Calculated properties

| formula | case | theory | remark | dissociation energy at 0 K [eV] |
|---|---|---|---|---|
| gas-phase dissociation InMe2(iPr) → InMe(iPr) + CH3 | - | CCSD(T)//ωB97X-D3(BJ) | not checked against measurements | 2.67 |
| cleavage of the RuH(PF3)–PF3 bond in gas-phase RuH(PF3)2 | - | B2GP-PLYP-D3(BJ)//ωB97X-D3(BJ) | not checked against measurements | 1.80 |
| splitting of VF(g) into atomic vanadium and atomic fluorine | - | ωB97M-V//ωB97X-D3(BJ) | not checked against measurements; a ground state's spin is unsure | 5.55 |
| gas-phase dissociation Mo(NtBu)2 → Mo(NtBu) + NtBu | - | ωB97M-V//ωB97X-D3(BJ) | not checked against measurements; a ground state's spin is unsure | 4.54 |
| gas-phase dissociation OtBu → tBu + O | parent molecule: tert-butoxyl radical | CCSD(T)//ωB97X-D3(BJ) | not checked against measurements | 3.90 |
| Cl atom loss from gaseous CoCl2(NH2) to form CoCl(NH2) | - | B2GP-PLYP-D3(BJ)//ωB97X-D3(BJ) | not checked against measurements; an electronic state is unsure | 1.85 |
| O atom loss from gaseous CrO2Br to form CrOBr | - | CCSD(T)//ωB97X-D3(BJ) | not checked against measurements; some of this molecule's thresholds have a large triples correction; spin-contaminated | 4.79 |
| gas-phase dissociation acac → CH3C(O)CHCO + CH3 | parent molecule: the neutral radical of the acetylacetonato ligand | PBE0-D3(BJ)//ωB97X-D3(BJ) | not checked against measurements | 1.29 |
| gas-phase dissociation SeMe2 → SeMe + CH3 | - | r²SCAN-D4//ωB97X-D3(BJ) | not checked against measurements | 2.44 |
| gas-phase dissociation Al(acac)2 → Al(acac) + acac | acac: acetylacetonato | PBE0-D3(BJ)//ωB97X-D3(BJ) | not checked against measurements | 4.78 |